DFT-HSE06 gives a Sr-for-Zr substitution in baddeleyite (zirconia) (net spin moment: 0 μB for charge 0, 1 μB for charge -1, metastable defect configuration for charge -1) (remark: one charge is never the lowest (negative U); the carrier changes its orbital on the way; one vibration describes it poorly; the host also self-traps holes; from an extrapolated curve; such barriers missed their lab check, and real ones can be far lower) a Marcus barrier for hole capture in charge state -1 of 0.17 eV.
RPBE//r2SCAN+rVV10 gives the etch step (*Si)2(*SiH)SiH + H2O2(g) → (*Si)(*SiH)SiH(OH) + *Si(OH) (H2O2 breaking the Si-Si back bond; doped with As; As in place of a subsurface Si, two bonds from the site) on (100) silicon with a 2×1 dimer reconstruction and every dimer atom singly H-terminated (cell area 1.18 nm²) (remark: not checked against measurements; a state is metallic, and so sensitive to the k-mesh; for very heavy doping, and the dopant's effect is uncertain by about 0.1 eV; other bonds change too) an energy change on forming the product from the separated reactants of -3.16 eV.
rev-vdW-DF2 on r2SCAN+rVV10 geometries predicts that one Ar atom in ZrSiO$_4$ glass (at one cell's bottleneck, in a ring of 5 Zr, 4 Si and 9 O atoms, centred 1.83 Å from the nearest atom of the undisturbed glass, closest contact Ar to O 2.57 Å) (remark: not checked against measurements; a learned potential made the glass; bonds of the glass change) has a permeation barrier (highest point on the lowest-barrier path through the glass, relative to the free gas) of 1.81 eV and a migration barrier from the lowest-energy site to the highest saddle point on the most favorable path through the glass of 1.40 eV.
r2SCAN+rVV10 predicts that one Sc atom on suspended single-layer h-BN with a 21.8° tilt GB made of 5-7 rings, N-N bonded (at the energy maximum along the penetration reaction coordinate) (remark: the highest hop lies on one face, not in the crossing) has a z − z$_{mid}$, with z$_{mid}$ the mid-plane of the sheet of 2.07 Å, a net Bader charge of Sc of 0.48 e, a Hirshfeld atomic spin moment, Sc of 2.21 μ_B, a net magnetic moment (spin) of 3 μ_B, a d$_{min}$(Sc–N) of 2.44 Å and a d$_{min}$(Sc–B) of 2.65 Å.
ωB97M-V/SMD//B3LYP-D4 with 12 explicit outer waters gives the [Ce(C$_2$H$_3$O$_2$)$_2$(OH)(H$_2$O)$_3$] species in an aqueous medium (dodecahedral, doublet, ligand bound by 4 carboxyl O; ligand, in any protonation state: acetate) a total IAO charge on the outer water molecules of -0.13 e.
DFT-HSE06 gives a regular Si-Si bond near the interface of SiO2 on Si(001) (model 3) (1.6 Å into the Si from interface 1, at a site bonded to 1 O + 3 Si) (remark: one site in one model) a shortest distance across the site, Si-Si (charge state +1) of 2.70 Å.
LAK on r2SCAN geometries predicts that an O atom (bonded to 1 In and 2 Ga; 2.82 Å from the defect) at an O vacancy holding one H (charge -1; as H on metal; the missing O was bonded to 3 Ga; nearest metals Ga at 1.5 Å, Ga at 2.1 Å, Ga at 2.4 Å, Ga at 3.7 Å and Ga at 3.8 Å) in a-InGaZnO (In:Ga:Zn = 1:4:1) (remark: such values missed their lab check; a learned potential made the glass; metals trap two of the electrons, and in HSE06 such forms are almost never as stable as charge +1) has a ¹⁷O C_Q of 4.88 MHz.
r2SCAN ΔSCF predicts that a hydroxyl's O at an O vacancy holding two H (charge +2) in amorphous ternary oxide containing gallium and zinc in a mole ratio of 1 to 2 (remark: a learned potential made the glass; without the cell's charged background, about 0.2 eV higher per unit of positive charge; some sites include a lasting rearrangement of the glass) has an average O 1s chemical shift from the mean oxygen binding energy in the defect-free film (7 sites) of 1.56 eV, an E$_b$(O 1s, lowest of 7 sites) − E$_b$(O 1s, defect-free film mean) of 0.80 eV and an O 1s BE shift vs. the defect-free film's O mean (highest of 7 sites) of 2.15 eV.
DFT-r2SCAN gives a Ba-for-Al substitution in ordered Sc$_{0.125}$Al$_{0.875}$N (space group Cm) (ordered compound, not a random alloy, Wyckoff site 2a, 4 × N at d$_{avg}$ = 1.91 Å) a barium Bader net charge at a total defect charge of -1 of 1.28 e.
DFT-HSE06 gives Mg on Hf's site in HfO2 (space group P42/nmc) a displacement of Mg from the lattice site in charge state 0 of 0.18 Å.
DFT-PBEsol gives the band of the N-H stretch of weakly hydrogen-bonded NH bonded to Al and Hf (one mode per cell) at the reacting site before the step N-H* + N-Hf(NH2)3* → (N)2Hf(NH2)2* + NH3 (earlier: HfCl4 binds at N-H and loses Cl as HCl, then NH3 replaces the grafted group's Cl with NH2, releasing HCl (three times)) on AlN(10-10), with one NH2 on each top Al and one H on each top N (0.9 nm² cell) (remark: another conformer than in r2SCAN+rVV10) a harmonic vibrational frequency of 3278 cm⁻¹.
r2SCAN+rVV10 predicts that a single W adatom on the Al(111) surface alloy with 25 at.% Ag in the outermost layer (remark: a lower site may have been missed; the adatom is metastable, as it's lower once it enters or rearranges the surface; functionals disagree on its spin; the added element's arrangement is assumed) has an energy change on exchange with a surface atom of -3.723 eV.
rev-vdW-DF2 gives O adatom overlayer on Al/Ru-terminated RuAl(110) (supercell area of 1.01 nm²) (remark: not checked against measurements) a mean reaction energy per adsorbate for forming the adlayer from O$_2$(g), at 1.0 nm⁻² of -3.20 eV, a mean reaction energy per adsorbate for forming the adlayer from O$_2$(g), at 3.9 nm⁻² of -3.17 eV, a mean reaction energy per adsorbate for forming the adlayer from O$_2$(g), at 5.9 nm⁻² of -3.19 eV and a mean reaction energy per adsorbate for forming the adlayer from O$_2$(g), at 7.9 nm⁻² of -3.19 eV.
TASK predicts that a Ga dangling bond (backed by two As and one O) with Si in place of the Ga near the interface of Al2O3 on cation-terminated In0.5Ga0.5As(001) (0.3 Å into In$_{0.5}$Ga$_{0.5}$As from its cation-terminated (001) underside, which forms interface 2 with Al$_2$O$_3$) (remark: one site in one model; shallow levels aren't counted) has a q(E$_F$ = E$_{VBM}$), In$_{0.5}$Ga$_{0.5}$As of 2 e and a most stable defect charge when the Fermi energy is at the bottom of the In$_{0.5}$Ga$_{0.5}$As conduction band of 0.00 e.
harmonic transition-state theory on RPBE//rev-vdW-DF2 gives the reaction CH3CH2OH* → CH3CH2O* + H* on Rh(111) precovered with 3.0 PF3 per nm² (1.01 nm² cell) a log10 of the reverse reaction rate per site in s⁻¹ at unit coverages and 300 °C of 6.1.
DD-PBE0 on HSE06 geometries gives a Cr-for-La substitution in hexagonal lanthanum oxide (space group P$\bar{3}$m1) (charge 0, spin 3/2, about Cs symmetry, nucleus: La with 7 O at 2.34 to 2.74 Å, 3.38 Å from the atom with the most spin, mean of 3 alike) (remark: hardly checked against measurements for such a metal; the isotropic part lacks core polarization) an isotropic HFCC for lanthanum-139 of 10.3 MHz and an axial component T of the ¹³⁹La A-tensor (A∥ = a$_{iso}$ + 2T) of 0.63 MHz.
DFT (LDA) gives a bilayer of SnSSe (Se-Sn-S from the bottom) on PtSe2 midway between AbC AbC and AbC BcA stacking (sites lettered from the bottom, anions in capitals, strained to a common lattice) (remark: not checked against measurements) a relative energy with respect to AbC AbC stacking of 28.01 meV per unit cell, a vertical distance between the nearest atomic planes of adjacent layers of 2.864 Å and an electrostatic potential offset between vacuum plateaus (top minus bottom) of -211.1 mV.
LAK on r2SCAN geometries predicts that an O atom (bonded to 2 In, 1 Ga and 1 Zn; 3.90 Å from the defect) at an O vacancy with one H 2.1 Å away (charge -1; as H on metal; the missing O was bonded to 2 In, 1 Ga and 1 Zn; the metals nearest to the vacant site are In at 1.3 Å, In at 2.1 Å, Ga at 2.3 Å, Zn at 2.7 Å and Ga at 3.4 Å) in melt-quenched amorphous InGaZnO$_4$ (quench rate 3 K/ps) (remark: such values missed their lab check; a learned potential made the glass; metals trap two of the electrons, and in HSE06 such forms are almost never as stable as charge +1) has a ¹⁷O C_Q of -3.17 MHz.
PBEsol ΔSCF on r2SCAN+rVV10 geometries gives an F atom (bonded to Ta, and to Si of the surface; one of 2 alike) of intact adsorbed TaF5 on bare CoSi2(111), ending in a Si-Co-Si trilayer (coverage 0.91 per nm²) (remark: its lab check passed, but had no case like this; partly dissociated, with a bond stretched by over 18%) a binding energy of the F 1s photoemission line (zero at the Fermi level, calibrated using one measured line) of 685.49 eV.
transition-state theory with Eckart tunneling on ωB97M-V//ωB97X-D3(BJ) gives the protolytic ligand substitution of WBr5(g) with (CH3)3CNH2(g) that produces W((CH3)3CNH)Br4(g) and releases HBr(g) (remark: this method missed its lab check on rates; strong spin-orbit coupling is left out) a log₁₀ of the rate coefficient in cm³ molecule⁻¹ s⁻¹ at 100 °C in the high-pressure limit of -19.1, a log₁₀ of the rate coefficient in cm³ molecule⁻¹ s⁻¹ at 200 °C in the high-pressure limit of -18.4, a log₁₀ of the rate coefficient in cm³ molecule⁻¹ s⁻¹ at 300 °C in the high-pressure limit of -18.0 and a log₁₀ of the rate coefficient in cm³ molecule⁻¹ s⁻¹ at 400 °C in the high-pressure limit of -17.6.
DFT-r2SCAN predicts that an O atom (bonded to 3 In and 1 Zn; 3.78 Å from the defect) at interstitial H (charge +1; as a hydroxyl; nearest metals Zn at 2.3 Å, In at 2.6 Å, In at 2.7 Å, In at 2.8 Å and In at 3.0 Å) in amorphous ternary oxide containing indium and zinc in a mole ratio of 2 to 1 (remark: not checked against measurements; a learned potential made the glass; without the cell's charged background, about 0.2 eV higher per unit of positive charge; with the core hole its sign may differ) has an O 1s binding energy shift in the initial-state approximation, relative to the O mean in the pristine film of 0.31 eV and an initial-state contribution to the O 1s binding energy shift, referenced to the same atom with no defect present of 0.08 eV.
DFT-r2SCAN gives an In atom (bonded to 4 O; to 5 O without the defect; 2.73 Å from the defect) at interstitial H (charge -1; as a hydroxyl; nearest metals In at 2.6 Å, In at 2.7 Å, In at 2.7 Å, In at 2.8 Å and In at 2.9 Å) in amorphous In2O3 (remark: not checked against measurements; a learned potential made the glass; it may ionize in a larger cell; metals trap two of the electrons, and in HSE06 such forms are almost never as stable as charge +1; includes a lasting rearrangement of the glass; without the cell's charged background, about 0.2 eV higher per unit of positive charge; with the core hole its sign may differ) an In 1s binding energy shift in the initial-state approximation, relative to the In mean in the pristine film of 0.39 eV and an initial-state contribution to the In 1s binding energy shift, referenced to the same atom with no defect present of 0.04 eV.
r2SCAN on HSE06 geometries predicts that a C-for-O substitution next to a Zn-for-Al substitution in α-alumina (space group R$\bar{3}$c) (charge +2, spin 1/2, about C1 symmetry, nucleus: O with 3 Al at 1.79 to 1.91 Å, 2.59 Å from the atom with the most spin) has a ¹⁷O nuclear quadrupole coupling e²Qq/h of 2.47 MHz and a spin density integrated over the atom's Voronoi cell of 0.045 electrons.
HSE06 on r2SCAN geometries predicts that an O atom (bonded to 4 Zn at 1.95 to 2.05 Å) in amorphous ternary oxide containing gallium and zinc in a mole ratio of 1 to 5 (sample 4, generated by quenching, no defect introduced) (remark: such values missed their lab check; a learned potential made the glass) has a ¹⁷O C_Q of -0.65 MHz.